Calculations on a CuAu-I Ga0.5Al0.5As(112) slab (GaAlAs2 termination above GaAlAs2, from the bulk band edges) with HSE06 hybrid DFT yield a CBM depth below vacuum of 3.7 eV.
With HSE06 hybrid DFT, we obtain for a La3AlO6(010) slab (Cmc2_1, no. 36) (2 O termination above O, from the bulk band edges) a CBM depth below vacuum of 0.6 eV.
With r²SCAN+rVV10, we obtain for the (10-1) surface of Cs6GaSb3 (P21/m) (ending in Cs over 2 Cs, Sb, Cs and 2 Sb, from the bulk band edges) a CBM depth below vacuum of 0.9 eV.
Calculations on a CuNiV4O12(100) slab (C2, no. 5) (4 O termination above 2 V and O, from the bulk band edges) with r²SCAN+U yield a CBM depth below vacuum of 7.2 eV.
Calculations on a zircon ErVO4(100) slab (O termination above ErVO2, from the bulk band edges) with r2SCAN meta-GGA (remark: 4f levels left out) yield a CBM depth below vacuum of 4.7 eV.
With HSE06 hybrid DFT, we obtain for the (001) surface of YbHCl (P4/nmm) (ending in Cl over Yb, from the bulk band edges) a CBM depth below vacuum of 2.3 eV.
With r2SCAN meta-GGA, we obtain for a Mg3MoN4(110) slab (Pmn2_1, no. 31) (Mg termination above N and Mg, from the bulk band edges) a CBM depth below vacuum of 1.4 eV.
With r2SCAN meta-GGA, we obtain for a ZnBeS2(010) slab (Pna2_1, no. 33) (S termination above ZnBe, from the bulk band edges) a CBM depth below vacuum of 2.4 eV.
Calculations on a DyNiBi(110) slab (F-43m, no. 216) (DyNiBi termination above DyNiBi, from the bulk band edges) with r2SCAN meta-GGA (remark: 4f levels left out) yield a CBM depth below vacuum of 3.3 eV.
Calculations on a spinel ZnIn2O4(100) slab (Fd-3m, no. 227) (half a plane of Zn termination above In2O4, from the bulk band edges) with r2SCAN meta-GGA yield a CBM depth below vacuum of 4.3 eV.
With r²SCAN+rVV10, we obtain for an YI3(10-17) slab (R-3, no. 148) (I termination above I and Y, from the bulk band edges) a CBM depth below vacuum of 3.5 eV.
Calculations on a CuCrP2S6(001) slab (P2_1/c, no. 14) (6 S termination above Cu, from the bulk band edges) with HSE06 hybrid DFT yield a CBM depth below vacuum of 4.4 eV.
Calculations on a LaV(PO4)2(101) slab (C2, no. 5) (4 O termination above P, from the bulk band edges) with r²SCAN+U yield a CBM depth below vacuum of 4.0 eV.
Calculations on the (101) surface of BaPr2MnS5 (I4/mcm) (ending in Pr over S, from the bulk band edges) with r2SCAN meta-GGA (remark: 4f levels left out) yield a CBM depth below vacuum of 2.8 eV.
With r2SCAN meta-GGA, we obtain for a CaBiRuO6(0001) slab (P-31c, no. 163) (half a plane of Ca termination above 3 O, from the bulk band edges) a CBM depth below vacuum of 6.4 eV.
Calculations on the (100) surface of Ca6ZrSe8 (Fm-3m) (ending in Ca2ZrSe4 over Se, from the bulk band edges) with HSE06 hybrid DFT yield a CBM depth below vacuum of 3.2 eV.
Calculations on a C8H8Cu2N8(010) slab (P2_1/c, no. 14) (H termination above H, from the bulk band edges) with r²SCAN+rVV10 yield a CBM depth below vacuum of 0.8 eV.
Calculations on a Hf2NiRuSb2(110) slab (I-42d, no. 122) (Hf2NiRuSb2 termination above Hf2NiRuSb2, from the bulk band edges) with r2SCAN meta-GGA yield a CBM depth below vacuum of 3.6 eV.
Calculations on the (10-1) surface of Li2SeO4·H2O (P21) (ending in H over H, half a plane of O and LiO, from the bulk band edges) with r2SCAN meta-GGA yield a CBM depth below vacuum of 2.0 eV.
Calculations on an In2SiF6(010) slab (Fmmm, no. 69) (2 F termination above In2SiF2, from the bulk band edges) with HSE06 hybrid DFT yield a CBM depth below vacuum of 3.5 eV.
With r2SCAN meta-GGA, we obtain for a Cu2CdSiTeSe3(110) slab (Cm, no. 8) (half a plane of Cd termination above Se, from the bulk band edges) a CBM depth below vacuum of 4.3 eV.
Calculations on a Fe7O8(01-1) slab (P-1, no. 2) (Fe3O4 termination above Fe4O4, from the bulk band edges) with r²SCAN+U yield a CBM depth below vacuum of 3.6 eV.
With r²SCAN+U, we obtain for a Sc7V9O24(10-1) slab (P1, no. 1) (O termination above VO, from the bulk band edges) a CBM depth below vacuum of 3.0 eV.
With HSE06 hybrid DFT, we obtain for a Ba4Ru3O10(001) slab (Cmce, no. 64) (half a plane of O termination above RuO2, from the bulk band edges) a CBM depth below vacuum of 3.6 eV.
With r2SCAN meta-GGA, we obtain for a CaCoN3(001) slab (C2/m, no. 12) (N termination above N, from the bulk band edges) a CBM depth below vacuum of 4.2 eV.
With r2SCAN meta-GGA, we obtain for a defect chalcopyrite ZnGa2Se4(102) slab (Se termination above ZnGa2Se3, from the bulk band edges) a CBM depth below vacuum of 4.3 eV.
With r2SCAN meta-GGA, we obtain for a Cu3NbSeS3(11-20) slab (R3m, no. 160) (half a plane of Cu2S2 termination above CuNbSeS, from the bulk band edges) a CBM depth below vacuum of 3.2 eV.
With r2SCAN meta-GGA, we obtain for the (001) surface of Sr2BiGaO6 (I4/m) (ending in BiGaO4 over Sr2O2, from the bulk band edges) a CBM depth below vacuum of 5.3 eV.
Calculations on a SrTeO3·H2O(110) slab (P2_1/c, no. 14) (Te termination above H, from the bulk band edges) with HSE06 hybrid DFT yield a CBM depth below vacuum of 1.5 eV.
With HSE06 hybrid DFT, we obtain for a Ba2SiTe2Se2(10-1) slab (P2_1/m, no. 11) (Ba termination above Te, from the bulk band edges) a CBM depth below vacuum of 2.2 eV.
Calculations on an α-La2S3(100) slab (S termination above S and LaS, from the bulk band edges) with r²SCAN+rVV10 yield a CBM depth below vacuum of 4.8 eV.
Calculations on a Cr2(SO4)3(0001) slab (R-3, no. 148) (Cr termination above 3 O, from the bulk band edges) with r²SCAN+U yield a CBM depth below vacuum of 4.8 eV.